Simulation summary

We ran hybrid DFT (HSE06) on InAlB2P4 (Pmm2) and found that its calculated lowest direct bandgap is 1.208 eV.
When Al1 In1 Mg1 S4 (I-4) is calculated with PET-OMAD-S (machine-learned potential), the VRH shear modulus G is 16.30 GPa, the VRH Young's modulus is 42.05 GPa, the elastic tensor component C$_{11}$ is 46.99 GPa, the elastic tensor component C$_{12}$ is 19.26 GPa, the elastic tensor component C$_{13}$ is 31.24 GPa and the elastic tensor component C$_{33}$ is 45.83 GPa.
When Cd1 Cl6 K1 Sb1 (P312) is calculated with optPBE-vdW, the VRH shear modulus G is 6.43 GPa, the VRH Young's modulus is 17.35 GPa, the elastic tensor component C$_{11}$ is 35.05 GPa, the elastic tensor component C$_{12}$ is 21.20 GPa and the elastic tensor component C$_{13}$ is 13.91 GPa.
When Ba2 H2 Se1 (I4/mmm) (under biaxial strain of -1% in the (100) plane) is calculated with hybrid DFT (HSE06), the volume per atom is 24 Å3/atom.
When 2H-germanium (under biaxial strain of -1.2% in the (11-20) plane) is calculated with DFT (r2SCAN), the minimum optical phonon frequency ω$_{min}$ at the Γ point (imaginary modes negative) is 55.02 cm⁻¹.
When Cu2CdSnSe2S2 (Fmm2) is calculated with DFT (PBEsol), the transverse elastic wave velocity in the polycrystal is 2.070 km/s and the Debye temperature from elastic constants is 246.2 K.
We ran PET-OMat-S+D3(BJ) (machine-learned potential) on ordered SrS$_{0.5}$Se$_{0.5}$ (R-3m) and found that its volume per atom is 28 Å3/atom.
When lead disulfide (PbS$_2$) (Pnnm) is calculated with vdW-DF2 (remark: without LO-TO splitting), the ω$_{max}$(Γ) is 423 cm⁻¹.
We ran DFT (PBEsol) on Cd1 F6 Si1 (R-3) and found that its electron effective mass is 0.59 mₑ.
We ran DFT (r2SCAN) on In1 N4 Sc2 Y1 (Pmmm) and found that its minimum optical phonon frequency ω$_{min}$ at the Γ point (imaginary modes negative) is 125.7 cm⁻¹.
When ordered HgSn$_{0.5}$Si$_{0.5}$P$_2$ (I-4) is calculated with DFT (r2SCAN) (remark: without LO-TO splitting), the ω$_{max}$(Γ) is 450 cm⁻¹.
We ran DFT (PBEsol) on Co1 Mg1 O2 (P4/mmm) (remark: not the ground state) and found that its minimum optical phonon frequency ω$_{min}$ at the Γ point (imaginary modes negative) is 198.3 cm⁻¹.